Compound	System	Functional	Remark	Result
α-quartz SiO2(0001), F coverage 9.7 nm⁻², following replacement of 1.4 O nm⁻² with 2 F per replaced O	lateral cell area of 1.44 nm²	r2SCAN+rVV10	from a provisional projection	avg. ICOHP (Si–O back bonds, intact), before modification, surface Si binding 1 added F -9.15 eV; mean ICOHP of the intact Si–O back bonds after modification, for surface Si bonded to 1 added F -9.28 eV
tetragonal SrTiO3(001) with TiO2 termination, initially bare, after exchange of 5.0 O/nm², each for 2 Br	lateral cell area of 1.21 nm²	r2SCAN+rVV10	a rebuilt layer, which a real surface needn't reach; from a provisional projection	avg. ICOHP (Ti–O back bonds, intact), before modification, surface Ti binding 1 added Br -4.74 eV; mean ICOHP of the intact Ti–O back bonds after modification, for surface Ti bonded to 1 added Br -4.61 eV